According to r2SCANh, ordered Sc2Te0.5S2.5 (space group C2) has a mean atomic volume of 22.6 Å³/atom.